Computed values

orthorhombic GeSe2 (space group Fdd2, no. 43) | r2SCAN+rVV10 shifted to the HSE06 gap | long-wavelength index of refraction: 2.52 | electronic part of the relative permittivity (ε_el): 6.37 | n at 589 nm: 2.76 | long-wavelength refractive-index anisotropy: 0.078 | Δn at 589 nm: 0.117 | E_onset (direct absorption, α = 1/μm): 2.55 eV [lab value: GeSe2 (phase not stated): refractive index 3.32 (at 589 nm, greatest principal value)]
monoclinic C16H16NOP (space group P2_1, no. 4) | r2SCAN+rVV10 shifted to the HSE06 gap | long-wavelength index of refraction: 1.83 | electronic part of the relative permittivity (ε_el): 3.33 | n at 589 nm: 1.89 | long-wavelength refractive-index anisotropy: 0.197 | Δn at 589 nm: 0.228 | Abbe value: 17
rhombohedral Li2PdTeO6 (space group R3, no. 146) | r2SCAN shifted to the HSE06 gap | long-wavelength index of refraction: 2.18 | electronic part of the relative permittivity (ε_el): 4.74 | n at 589 nm: 2.28 | long-wavelength refractive-index anisotropy: 0.217 | Δn at 589 nm: 0.260 | Abbe value: 15
K2NaGaSb2 (space group Ibam) | r2SCAN+rVV10 shifted to the HSE06 gap | long-wavelength index of refraction: 2.85 | electronic part of the relative permittivity (ε_el): 8.15 | n at 589 nm: 3.47 | long-wavelength refractive-index anisotropy: 0.256 | Δn at 589 nm: 0.522 | E_onset (direct absorption, α = 1/μm): 1.59 eV
C12H15NO (space group P21) | r2SCAN+rVV10 shifted to the HSE06 gap | long-wavelength index of refraction: 1.65 | electronic part of the relative permittivity (ε_el): 2.72 | n at 589 nm: 1.67 | long-wavelength refractive-index anisotropy: 0.104 | Δn at 589 nm: 0.115 | Abbe value: 51
monoclinic In2Se5 (space group Cc, no. 9) | r2SCAN+rVV10 shifted to the HSE06 gap | long-wavelength index of refraction: 2.82 | electronic part of the relative permittivity (ε_el): 7.98 | n at 589 nm: 3.27 | long-wavelength refractive-index anisotropy: 0.165 | Δn at 589 nm: 0.124 | E_onset (direct absorption, α = 1/μm): 2.05 eV
rhombohedral AgNiF3 (space group R-3c, no. 167) | r2SCAN+U shifted to the HSE06 gap | long-wavelength index of refraction: 1.66 | electronic part of the relative permittivity (ε_el): 2.77 | n at 589 nm: 1.68 | long-wavelength refractive-index anisotropy: 0.000 | Δn at 589 nm: 0.000 | Abbe value: 51
monoclinic Bi3TiSbO9 (space group P2_1, no. 4) | r2SCAN shifted to the HSE06 gap | long-wavelength index of refraction: 2.28 | electronic part of the relative permittivity (ε_el): 5.18 | n at 589 nm: 2.35 | long-wavelength refractive-index anisotropy: 0.034 | Δn at 589 nm: 0.039 | Abbe value: 25
triclinic C28H32N6 (space group P-1, no. 2) | r2SCAN+rVV10 shifted to the HSE06 gap | long-wavelength index of refraction: 1.71 | electronic part of the relative permittivity (ε_el): 2.92 | n at 589 nm: 1.74 | long-wavelength refractive-index anisotropy: 0.139 | Δn at 589 nm: 0.153 | Abbe value: 31
Li6O(AsO4)I (space group F-43m) | r2SCAN shifted to the HSE06 gap | long-wavelength index of refraction: 1.76 | electronic part of the relative permittivity (ε_el): 3.09 | n at 589 nm: 1.78 | Abbe value: 43 | E_onset (direct absorption, α = 1/μm): 5.44 eV | calculated blueshift of the absorption onset from the bandgap: 0.11 eV
orthorhombic K2BiMoO4(PO4) (space group Ibca, no. 73) | r2SCAN shifted to the HSE06 gap | long-wavelength index of refraction: 1.82 | electronic part of the relative permittivity (ε_el): 3.30 | n at 589 nm: 1.86 | long-wavelength refractive-index anisotropy: 0.032 | Δn at 589 nm: 0.033 | Abbe value: 30
monoclinic Na2Y2ZrSe6 (space group C2/m, no. 12) | r2SCAN+rVV10 shifted to the HSE06 gap | long-wavelength index of refraction: 2.51 | electronic part of the relative permittivity (ε_el): 6.30 | n at 589 nm: 2.79 | long-wavelength refractive-index anisotropy: 0.225 | Δn at 589 nm: 0.354 | E_onset (direct absorption, α = 1/μm): 2.80 eV
orthorhombic RaMg2Se3 (space group Immm, no. 71) | r2SCAN+rVV10 shifted to the HSE06 gap | long-wavelength index of refraction: 2.30 | electronic part of the relative permittivity (ε_el): 5.31 | n at 589 nm: 2.42 | long-wavelength refractive-index anisotropy: 0.057 | Δn at 589 nm: 0.077 | Abbe value: 14
K3Sc3TiS8 (space group R-3m) | r2SCAN shifted to the HSE06 gap | long-wavelength index of refraction: 2.39 | electronic part of the relative permittivity (ε_el): 5.73 | n at 589 nm: 2.85 | long-wavelength refractive-index anisotropy: 0.264 | Δn at 589 nm: 0.679 | E_onset (direct absorption, α = 1/μm): 2.08 eV
rhombohedral NaAtBr2 (space group R-3m, no. 166) | r2SCAN shifted to the HSE06 gap+SOC | long-wavelength index of refraction: 1.97 | electronic part of the relative permittivity (ε_el): 3.88 | n at 589 nm: 2.10 | long-wavelength refractive-index anisotropy: 0.683 | Δn at 589 nm: 0.857 | E_onset (direct absorption, α = 1/μm): 2.12 eV
monoclinic Ba4PdRe2O12 (space group C2/m, no. 12) | r2SCAN shifted to the HSE06 gap | long-wavelength index of refraction: 2.37 | electronic part of the relative permittivity (ε_el): 5.62 | n at 589 nm: 2.56 | long-wavelength refractive-index anisotropy: 0.114 | Δn at 589 nm: 0.166 | E_onset (direct absorption, α = 1/μm): 2.76 eV
triclinic Na8Ti5O14 (space group P-1, no. 2) | r2SCAN shifted to the HSE06 gap | long-wavelength index of refraction: 1.91 | electronic part of the relative permittivity (ε_el): 3.64 | n at 589 nm: 1.95 | long-wavelength refractive-index anisotropy: 0.014 | Δn at 589 nm: 0.015 | Abbe value: 29
rhombohedral Li4Pa3Se8 (space group R-3m, no. 166) | r2SCAN+rVV10 shifted to the HSE06 gap | long-wavelength index of refraction: 2.31 | electronic part of the relative permittivity (ε_el): 5.33 | n at 589 nm: 2.56 | long-wavelength refractive-index anisotropy: 0.177 | Δn at 589 nm: 0.389 | E_onset (direct absorption, α = 1/μm): 2.10 eV
monoclinic Cs3TlFe2Cl8 (space group C2, no. 5) | r2SCAN+U+rVV10 shifted to the HSE06 gap | long-wavelength index of refraction: 1.73 | electronic part of the relative permittivity (ε_el): 2.98 | n at 589 nm: 1.76 | long-wavelength refractive-index anisotropy: 0.012 | Δn at 589 nm: 0.013 | Abbe value: 31
monoclinic NaMgTiCl6 (space group C2/c, no. 15) | r2SCAN+U shifted to the HSE06 gap | long-wavelength index of refraction: 1.75 | electronic part of the relative permittivity (ε_el): 3.07 | n at 589 nm: 1.79 | long-wavelength refractive-index anisotropy: 0.037 | Δn at 589 nm: 0.045 | E_onset (direct absorption, α = 1/μm): 2.87 eV
orthorhombic La2CuAlS5 (space group Cmc2_1, no. 36) | r2SCAN shifted to the HSE06 gap | long-wavelength index of refraction: 2.63 | electronic part of the relative permittivity (ε_el): 6.94 | n at 589 nm: 2.92 | long-wavelength refractive-index anisotropy: 0.038 | Δn at 589 nm: 0.041 | E_onset (direct absorption, α = 1/μm): 2.16 eV
Cs2NaSbBr6 (space group Fm-3m) | r2SCAN+rVV10 shifted to the HSE06 gap | long-wavelength index of refraction: 1.97 | electronic part of the relative permittivity (ε_el): 3.90 | n at 589 nm: 2.07 | Abbe value: 12 | E_onset (direct absorption, α = 1/μm): 3.41 eV | calculated blueshift of the absorption onset from the bandgap: 0.24 eV
YInTeS (space group R3m) | r2SCAN+rVV10 shifted to the HSE06 gap | long-wavelength index of refraction: 3.00 | electronic part of the relative permittivity (ε_el): 8.98 | n at 589 nm: 3.52 | long-wavelength refractive-index anisotropy: 0.237 | Δn at 589 nm: 0.485 | E_onset (direct absorption, α = 1/μm): 2.54 eV
orthorhombic Eu5(BO3)3Cl (space group C222_1, no. 20) | r2SCAN shifted to the HSE06 gap | long-wavelength index of refraction: 1.93 | electronic part of the relative permittivity (ε_el): 3.74 | n at 589 nm: 2.05 | long-wavelength refractive-index anisotropy: 0.030 | Δn at 589 nm: 0.060 | E_onset (direct absorption, α = 1/μm): 2.46 eV